Calculated properties

| Formula | System | Functional | Remark | E_seg,min (from a substitutional site in bulk CuAl2, negative if bound) [eV] |
|---|---|---|---|---|
| Al replacing Cu at the metastable configuration of the θ-CuAl2 Σ5 (310)[001] symmetric tilt GB | one antisite per 0.91 nm² of boundary area | DFT-PBEsol | not checked against measurements | -0.29 |